Computed values

We ran r2SCAN+rVV10 on a P-for-As substitution in α-diarsenic tritelluride (space group #12) (on the 4i site with 3 Te neighbours at a mean 2.67 Å) and found that its closest phosphorus–tellurium distance, charge state 0 is 2.51 angstrom and its magnitude of the P displacement from its lattice site for defect charge 0 is 0.12 angstrom.